Calculations on E-phase TiNiSi with r²SCAN yield a longest distance from Si to its first shell of neighbours of 2.625 Å.
With r²SCAN+D3(BJ), we obtain for 1T-SiTe2 (+2.4% uniaxial strain along [1-100]) a density of states within about 0.2 eV of the Fermi level of 0.396 states/eV per atom, a mean Fermi velocity of 4.955 10⁵ m/s, an energy relative to the unstrained cell of 2.690 meV/atom and a uniaxial stress, positive in tension of 1.371 GPa.
With vdW-DF-C09, we obtain for AgIn2LaBi2 (space group P-3m1) a volume of 27.0 Å³ per atom.
With PBEsol+DMFT, we obtain for ZrW2NbC4 (space group C2/m) a largest lasting moment of a d shell in the paramagnet of 0.040 μB, a largest instantaneous moment of a d shell of 1.648 μB and a mass enhancement of the quasiparticles of 1.016.
With AM05+U+SOC, we obtain for BiCrCl6 (space group C2) (on the lattice of BiCrBr6) a net magnetic moment of 0.37 μB per atom.
With PBEsol+SOC, we obtain for murdochite-type Mg6MnO8 (-0.5% uniaxial strain along [001]) a largest spin moment on one atom of 2.744 μB and a largest orbital moment on one atom, in size of 0.017 μB.
With PBEsol, we obtain for Li4FeN2 (space group Immm) (remark: doubtful: this method may have relaxed the cell to another structure than the given one) a volume of 11.7 Å³ per atom.
Calculations on Sc5In3 (space group C2/m) with r²SCAN yield a density of states within about 0.4 eV of the Fermi level of 0.922 states/eV per atom.
Calculations on Ni4Rh5Cu (space group P4/mmm) (on the lattice of Ni4Pt5Cu) with r²SCAN yield a mean distance to the nearest neighbour of 2.609 Å and a mean distance from the Rh site to its 12 nearest neighbours of 2.655 Å.
With PBEsol, we obtain for WCo6Al5 (space group Cmmm) (spins alternating (001) planes) a density of states within about 0.4 eV of the Fermi level of 0.753 states/eV per atom, a largest spin moment on one atom of 0.384 μB and an energy relative to the ferromagnetic start of 17.96 meV per Co atom.
Calculations on Zr2WTi2C5 (space group R-3m) (R-3m order with 0% unlike pairs) with PBEsol yield a density of states within about 0.4 eV of the Fermi level of 0.249 states/eV per atom.
Calculations on C6H2B2Cl2O4 (space group P-1) (at 1 GPa) with TASK (remark: doubtful) yield a hole mass (harmonic mean over directions) of 1.828 m_e.
Calculations on Y3Co7Pd2 (space group R-3m) with PBEsol+DMFT yield a largest lasting moment of a d shell in the paramagnet of 0.578 μB, a largest instantaneous moment of a d shell of 1.543 μB and a mass enhancement of the quasiparticles of 1.917.
Calculations on NaZrPO5 (space group C2/c) (+3.6% biaxial strain in the (001) plane) with BLYP (remark: doubtful) yield a mean electron effective mass of 1.57 electron masses.
With PBEsol, we obtain for AlB6P7 (space group R3) a volume of 12.6 Å³ per atom.
With MACE-MPA-0 (machine-learned potential), we obtain for NpS (space group Pm-3m) a longitudinal speed of sound in a polycrystal of 3.556 km/s, a transverse speed of sound in a polycrystal of 1.688 km/s and an elastic Debye temperature of 209.9 K.
Calculations on Mn2MoN (space group R3m) (-2% biaxial strain in the (11-20) plane) with CHGNet 0.3.0 (machine-learned potential) yield an energy relative to the unstrained cell of 5.877 meV/atom and a mean in-plane stress, positive in tension of -3.952 GPa.
Calculations on In4Ga2Te3Se3 (space group P3m1) (-2.4% biaxial strain in the (0001) plane) with HSE06+D3 yield a calculated band gap of 1.37 eV.
Calculations on HfGeO4 (space group Cmmm) with PBEsol yield a lowest optical phonon at the zone centre (negative if imaginary) of 132.0 cm⁻¹, a mean electronic relative permittivity of 4.688 and a long-wavelength refractive index (mean over directions) of 2.165.
With r²SCAN, we obtain for CuIF6 (space group R-3) a volume of 17.2 Å³ per atom.
With MACE-MPA-0 (machine-learned potential), we obtain for Fe2Ni9Sn (space group P4/mmm) a volume of 11.7 Å³ per atom.
With r²SCAN, we obtain for PtSi4 (space group Ccce) a volume of 15.3 Å³ per atom.
With PBEsol, we obtain for zinc blende SiGe (space group F-43m) (remark: doubtful: two programs disagree under PBEsol) an energy relative to the P4322 order of 9.264 meV/atom.
Calculations on BaAuAg (space group C2/m) with LDA yield a formation energy of -0.46 eV per atom.
With DD-r²SCANH, we obtain for Sr2GeTe4 (space group P2_1/m) a calculated smallest direct gap of 1.335 eV.
Calculations on Co2C (space group Pnnm) (-0.8% uniaxial strain along [001]) with PBEsol yield a density of states within about 0.2 eV of the Fermi level of 0.943 states/eV per atom, an energy relative to the unstrained cell of 0.632 meV/atom and a uniaxial stress, positive in tension of -2.482 GPa.
Calculations on PdPt5 (space group C2/m) (at 7.5 GPa) with SCAN yield a density of states within about 0.2 eV of the Fermi level of 1.571 states/eV per atom.
With PBEsol, we obtain for SnPbGe3Si (space group Cm) (Cm order with 57% unlike pairs) (remark: doubtful: it relaxed to a cell whose proportions differ from the given one's by over 8%) a volume of 26.8 Å³ per atom.
With r²SCAN, we obtain for hexagonal Cr2N (at 12 GPa) a lattice constant a of 4.706 Å, a lattice constant c of 4.335 Å, a density of 7.071 g/cm³, a mean distance to the nearest neighbour of 1.893 Å, a shortest distance from N to its first shell of neighbours of 1.886 Å and a longest distance from N to its first shell of neighbours of 1.916 Å. When Cr2N (P-31m) at ambient pressure is measured, the density is 6.51 g/cm³ (X-ray density). When Cr2N (hexagonal, P-31m) at ambient pressure is measured, a = 4.795, c = 4.469 Å.
With evGW@r²SCAN, we obtain for In2GaBNP3 (space group P1) (-2% biaxial strain in the (010) plane) a calculated smallest direct gap of 0.629 eV.
With r²SCAN, we obtain for BaCu2SiTe4 (space group I222) a calculated band gap of 0.21 eV.
Calculations on SrHOBr (space group P6_3mc) with PBEsol (remark: without LO-TO splitting) yield a highest zone-center phonon frequency of 3608 cm⁻¹.